Simulation summary

DFT (PBEsol) gives rhombohedral Zn2HfPbO6 (#146) (remark: doubtful) a harmonic mean of the directional hole effective masses of 4.139 m₀.
r2SCAN+D3(BJ) gives trigonal CdHgZnS3 (#156) a calculated bandgap energy of 0.94 eV.